Computed values

Formula  Case  Functional  Remark  log stability constant (log₁₀ K) at 25 °C
the aqueous equilibrium [Ni(H2O)6]²⁺ + C5HF6O2⁻ ⇌ [Ni(C5HF6O2)(H2O)4]⁺ + 2 H2O  ligand, in any protonation state: hexafluoroacetylacetonate  r2SCAN-D4/SMD//B3LYP-D4 with 12 explicit outer waters  the same calculation in ωB97M-V/SMD missed its lab check; the method's mean absolute error on like measurements is 1.9 log units  9.2